Within r2SCAN+rVV10, a surface Ga atom (bonded to 5 O; 2.1 Å below the adsorbate-free surface's top heavy atom) beside intact adsorbed InCl3 on amorphous InGaZnO4 with 6.9 OH per nm² (coverage 0.86 per nm²) (remark: one small patch, and a learned potential made the glass; the surface is metastable, as it has a lower form; partly dissociated, with a bond stretched by over 18%; a bond of the surface opens) is found to have a smallest bonded Ga–O distance of 1.83 angstrom and a d<sub>max</sub>(Ga–O) of 2.27 angstrom.